Task: estimate the r2SCAN result for NiSi2 (fluorite, C1), Σ11 (113)[1-10] symmetric tilt GB, Ni on Si site (substituting on the most compressed Si site, one antisite atom per 0.72 nm²) (remark: not checked against measurements).
Answer: solute binding energy relative to a substitutional site in bulk NiSi2, negative if bound 0.52 eV